Rb3CrF6 (Fm-3m) was studied in r2SCAN+rVV10, where its net moment equals 0.30 μB per atom.
Within DFT-r2SCAN, the (001) facet of orthorhombic Co3Si (cobalt silicide) (Cmcm, #63) (film thickness 10.9 Å) is found to have a net moment of 1.04 μB per atom.